First-principles data

diamond cubic Si (Fd-3m), Al on Si's site next to a vacancy of Si, in its lowest form at each charge / HSE / ΔE_f at -2% biaxial strain in the (001) plane, lowest-energy defect orientation, q = 0 -465 meV / strain-induced shift in formation energy for the lowest-energy defect orientation, uniaxial stress along [110], +1% strain, q = 0 -27 meV